Q: What does rev-vdW-DF2 give for the reaction Mo((CH3)3CN)* → Mo(CH3C(CH2)(CH3)N)* + H* on Si-terminated Mo3Si(110) (remark: this method puts whole depositions too far uphill)?
A: The ΔE_rxn (species adsorbed separately) is 0.54 eV.

Task: estimate the r²SCAN+rVV10//rev-vdW-DF2 result for the reaction HCN* → CH* + N* on Si-terminated HfSi(210) (axes b < c < a) (remark: not checked against measurements).
Answer: ΔE_rxn (species adsorbed separately) -0.93 eV